{"compound": "CH5B9Br5Cs", "space_group": "P4/nmm", "system": "(001) surface, ending in H over C, 4 H, 4 B and 4 B, from the bulk band edges", "method": "r2SCAN+rVV10", "valence band maximum below the vacuum level [eV]": 6.2}